First-principles data

* Cu₆BaAs₂ (P4/mmm, #123), germanium substitutional on arsenic, dopant: Ge, 25%: HSE06 DOS within ~0.4 eV of EF 0.260 states/eV per atom
* NbYN₂(112̄0) surface (P6₃/mmc, #194), 4.7 Å thick: PBEsol DOS within ~0.2 eV of EF 0.602 states/eV per atom